First-principles data

- monoclinic Fe2Pd5 (C2/c, monoclinic): DFT-r2SCAN shear modulus of elasticity 50 GPa, Young's modulus of elasticity 138 GPa
- rhombohedral ScBS3 (R-3, rhombohedral): DFT-r2SCAN shear modulus of elasticity 18 GPa, Young's modulus of elasticity 45 GPa
- hexagonal IrBe (P-6m2, hexagonal): DFT-r2SCAN shear modulus of elasticity 132 GPa, Young's modulus of elasticity 337 GPa
- tetragonal Pt3Sn5 (I4/m, tetragonal): DFT-r2SCAN shear modulus of elasticity 12 GPa, Young's modulus of elasticity 35 GPa
- triclinic FeGeSi30 (P1, triclinic): DFT-r2SCAN shear modulus of elasticity 64 GPa, Young's modulus of elasticity 156 GPa
- monoclinic Zr4SnTa2O14 (C2/c, monoclinic): DFT-r2SCAN shear modulus of elasticity 78 GPa, Young's modulus of elasticity 200 GPa
- trigonal Ta7N9 (P321, trigonal): DFT-r2SCAN shear modulus of elasticity 163 GPa, Young's modulus of elasticity 415 GPa
- cubic Sm3Au3Sb4 (I-43d, cubic): r²SCAN+rVV10 shear modulus of elasticity 46 GPa, Young's modulus of elasticity 118 GPa
- KIn4As3Se2 (P-4m2): r²SCAN+rVV10 shear modulus of elasticity 17 GPa, Young's modulus of elasticity 44 GPa
- cubic Cr2Be3Si (P4_332, cubic): DFT-r2SCAN shear modulus of elasticity 161 GPa, Young's modulus of elasticity 343 GPa
- orthorhombic Zr5Ge3Te (Cmcm, orthorhombic): DFT-r2SCAN shear modulus of elasticity 77 GPa, Young's modulus of elasticity 191 GPa
- orthorhombic Pt3Ag (Cmmm, orthorhombic): DFT-r2SCAN shear modulus of elasticity 73 GPa, Young's modulus of elasticity 197 GPa
- rhombohedral SiTe2 (R3, rhombohedral): r²SCAN+rVV10 shear modulus of elasticity 9 GPa, Young's modulus of elasticity 23 GPa
- PbCdTeO6 (P312): DFT-r2SCAN shear modulus of elasticity 42 GPa, Young's modulus of elasticity 113 GPa
- monoclinic Cs2Ti6O6N3 (P2_1/c, monoclinic): DFT-r2SCAN shear modulus of elasticity 40 GPa, Young's modulus of elasticity 110 GPa
- trigonal GaAl2Se3 (P-3, trigonal): r²SCAN+D4 shear modulus of elasticity 16 GPa, Young's modulus of elasticity 41 GPa